With HSE06, we obtain for ilmenite CdSnO3 (uniaxially strained by -1.5% along [11-20]) a calculated E_gap of 2.86 eV. Experimentally, unstrained CdSnO3 (ilmenite, R-3) has a band gap of 3.07 eV.
With r²SCAN, we obtain for ZnHfS3 [R-3c] a low-frequency dielectric constant of 34.2.
Calculations on InAlSb2 [P-4m2] (biaxial ε∥ = +0.8%, (001) plane) with HSE06 yield a cell volume per atom of 32.3 Å3/atom.
Calculations on HfMo2N [P4/nmm] with optB88-vdW yield a DOS near EF (about ±0.2 eV) of 0.473 states/eV per atom.